One impact of a neutral 25 eV Ar atom on alpha-cristobalite SiO2 (101) (fluorine coverage: 4.9 atoms/nm²) (polar angle 0°, aim 0.1 Å from highest Si, trajectory clearing F at 1.3 Å above the top by 0.72 Å and Si at 0.1 Å below the top by 0.10 Å, T_slab = 0 K) was studied in r²SCAN molecular dynamics (remark: one trajectory, not a mean), where its end-of-run kinetic energy of the non-escaping atoms at t = 276 fs equals 6.13 eV, its rise in the system's potential energy when the run ends at 276 fs equals 11.01 eV and its energy transferred to the surrounding solid, modelled by damping, over the full 276 fs trajectory equals 6.47 eV.
Within r²SCAN molecular dynamics, one impact of a neutral 25 eV Xe atom on bare (100) face of Si with tilted dimers in p(2×2) periodicity (normal incidence, impact line 1.79 Å from a top Si atom and 0.84 Å from another Si atom 1.4 Å below the top, slab at 0 K) (remark: one trajectory, not a mean) is found to have an end-of-run kinetic energy of the non-escaping atoms at t = 802 fs of 4.09 eV, a rise in the system's potential energy when the run ends at 802 fs of 7.76 eV and an energy transferred to the surrounding solid, modelled by damping, over the full 802 fs trajectory of 11.23 eV.
One impact of a neutral 35 eV Ar atom on Cl-terminated Si0.5Ge0.5(100)-(2×1) (one Cl per dimer atom) (impinging along the normal 0.1 Å from the top atom (Cl), path 0.10 Å from Cl raised 2.0 Å above the top and 0.75 Å from Ge at the top, 0 K substrate) was studied in r²SCAN molecular dynamics (remark: one trajectory, not a mean), where its end-of-run kinetic energy of the non-escaping atoms at t = 534 fs equals 8.83 eV, its rise in the system's potential energy when the run ends at 534 fs equals 15.19 eV and its energy transferred to the surrounding solid, modelled by damping, over the full 534 fs trajectory equals 9.66 eV.